Within SOGGA11, Hg₄CdSTe₄ (space group Imm2) (remark: doubtful: the gap is so narrow that the bands may be inverted) is found to have a conduction-band effective mass of 0.04 m_e. BiSbO₄ (space group Cmc2₁) was studied in PBEsol, where its conduction-band effective mass equals 1.33 m_e. AlGa₂InO₆ (space group R3̄) was studied in LDA, where its conduction-band effective mass equals 0.28 m_e. Within HSE06, ZrRb₂F₄Cl₂ (space group C2/m) is found to have a conduction-band effective mass of 4.52 m_e. Within PBEsol, CdPb₂SeSTe (space group Cm) (remark: doubtful: the gap is so narrow that the bands may be inverted) is found to have a conduction-band effective mass of 0.21 m_e. SrCaAg2P2 (space group P-3m1) was studied in TASK (remark: doubtful), where its conduction-band effective mass equals 0.40 m_e. Within TASK, BeNaAs (space group P6̄m2) is found to have a conduction-band effective mass of 0.63 m_e. Li2AcBS4 (space group I-42m) was studied in AK13, where its conduction-band effective mass equals 0.55 m_e. Within LDA, AgCsC₂ (space group P4/mmm) is found to have a conduction-band effective mass of 0.44 m_e. Within r2SCAN, In₅P₄As (space group I4̄) is found to have a conduction-band effective mass of 0.06 m_e. Within LDA (VWN), Tl₂SeI₄ (space group I4/mmm) is found to have a conduction-band effective mass of 0.43 m_e. Within r2SCAN, Sr₄PoS₃ (space group Pm3̄m) is found to have a conduction-band effective mass of 0.39 m_e.